1. (1 1 0) MnPd<sub>2</sub> surface (P4/mmm, no. 123): r2SCAN meta-GGA surface energy σ 1.72 J m-2
2. (10-10) TlZr<sub>3</sub>F<sub>13</sub> surface (P-3m1, no. 164): r2SCAN+rVV10 surface energy σ 0.36 J m-2
3. (1 -1 0) Co<sub>3</sub>Mn<sub>4</sub>SiO<sub>13</sub>(OH)<sub>3</sub> surface (P1, no. 1): r2SCAN+rVV10 (remark: may be polar) surface energy σ 1.61 J m-2
4. (1 0 0) TiMnRuAl surface (F-43m, no. 216): r2SCAN+rVV10 surface energy σ 2.36 J m-2
5. (0001) BiGeTe<sub>3</sub> surface (R-3, no. 148): r2SCAN+rVV10 surface energy σ 0.14 J m-2
6. RbCdInBi2 (Cmme), (010) surface: r2SCAN meta-GGA surface energy σ 0.17 J m-2
7. (1 0 5) Ba<sub>2</sub>Zn<sub>4</sub>Mn<sub>2</sub>As<sub>2</sub>Te<sub>5</sub> surface (I-4m2, no. 119): r2SCAN+rVV10 surface energy σ 0.66 J m-2
8. ZrP2O5F4 (P21/m), (10-1) surface: r2SCAN+rVV10 surface energy σ 0.15 J m-2
9. half-Heusler MgCuSb (F-43m), (331) surface: GGA-PBEsol surface energy σ 0.95 J m-2
10. (0 1 0) Sc<sub>4</sub>O surface (Cmce, no. 64): r2SCAN meta-GGA surface energy σ 1.31 J m-2
11. (1 1 4) Sc<sub>3</sub>NiC<sub>4</sub> surface (Immm, no. 71), spin-restricted: r2SCAN meta-GGA surface energy σ 1.97 J m-2
12. (0 0 1) LiLaV<sub>2</sub>O<sub>6</sub> surface (Cmmm, no. 65): r2SCAN meta-GGA surface energy σ 1.01 J m-2
13. (0 1 0) La<sub>4</sub>Cr<sub>4</sub>O<sub>11</sub> surface (P2/c, no. 13): r2SCAN+U surface energy σ 1.47 J m-2
14. (1 0 0) KLiLa<sub>5</sub>MoTc<sub>4</sub>O<sub>18</sub> surface (Pc, no. 7): r2SCAN meta-GGA (remark: may be polar) surface energy σ 1.45 J m-2
15. (3 1 1) CoAl<sub>2</sub> surface (Fm-3m, no. 225), spin-restricted: r2SCAN meta-GGA surface energy σ 1.63 J m-2
16. AsCl5 (P4/nmm), (110) surface: r2SCAN+rVV10 (remark: perhaps lowered by a distortion) surface energy σ 0.15 J m-2
17. (2 0 1) FePdP surface (Pnma, no. 62): r2SCAN meta-GGA surface energy σ 1.30 J m-2
18. (3 2 0) ordered Mg<sub>0.5</sub>Zn<sub>0.5</sub>Te surface (Pna2<sub>1</sub>, no. 33): r2SCAN meta-GGA surface energy σ 0.31 J m-2
19. (2 2 1) Rh<sub>2</sub>VIn surface (Fm-3m, no. 225): r2SCAN meta-GGA surface energy σ 1.69 J m-2
20. MnP-type PtGe (Pnma), (011) surface: r2SCAN meta-GGA surface energy σ 0.96 J m-2
21. (10-12) hexagonal MnPtGa surface (P6<sub>3</sub>/mmc, no. 194): r2SCAN meta-GGA surface energy σ 1.33 J m-2
22. (3 3 1) ordered In<sub>0.25</sub>Ga<sub>0.75</sub>As surface (P-43m, no. 215): r2SCAN+rVV10 (remark: may be polar) surface energy σ 0.95 J m-2
23. (3 1 0) TaNb<sub>3</sub>Mn<sub>8</sub>Sn<sub>4</sub> surface (Pm-3m, no. 221): r2SCAN meta-GGA surface energy σ 1.56 J m-2
24. Sc2Hf2Fe5Co3 (P-6m2), (10-13) surface: r2SCAN meta-GGA surface energy σ 2.32 J m-2